Formula & Symmetry & Case & Method & Remark & Principal ⁶⁹Ga hyperfine value (smallest in size) [MHz] & Principal ⁶⁹Ga hyperfine value (middle in size) [MHz] & Principal ⁶⁹Ga hyperfine value (largest in size) [MHz] \\
\hline
Ga1 N1 & - & Mn–vacancy defect pair (Mn_Ga–V_N), charge +2, spin 3/2, about Cs symmetry, nucleus: Ga with 4 N at 1.93 to 1.99 Å, 3.17 Å from the atom with the most spin, mean of 2 alike & HSE06 & may be spin-contaminated; the isotropic part lacks core polarization & 20.0 & 20.5 & 24.8 \\
beta-Ga2O3 & C2/m & Bi substituting for Ga (Bi_Ga), charge +1, spin 1/2, on the Ga site with 6 O at a mean 2.00 Å, about Cs symmetry, nucleus: Ga with 6 O at 1.93 to 2.09 Å, 5.52 Å from the atom with the most spin, mean of 2 alike & HSE06 & the isotropic part lacks core polarization & 13.4 & 13.4 & 13.9 \\
As1 Ga1 & - & Ga–vacancy defect pair (Ga_As–V_As), charge 0, spin 1/2, about C1 symmetry, nucleus: Ga with 3 As at 2.47 to 2.50 Å and 1 Ga at 2.58 Å, 2.58 Å from the atom with the most spin & HSE06 & the isotropic part lacks core polarization & 473 & 479 & 585 \\
Ga1 In1 O4 Zn1 & P2/m & W–vacancy defect pair (W_In–V_In), Ga and Zn ordered in rows, charge -1, spin 1/2, on the In site with 6 O at a mean 2.19 Å and the In site with 6 O at a mean 2.19 Å, about C1 symmetry, nucleus: Ga with 5 O at 1.87 to 2.17 Å, 3.57 Å from the atom with the most spin & HSE06 & sensitive to the k-mesh; the isotropic part lacks core polarization & 57.5 & 57.7 & 65.4 \\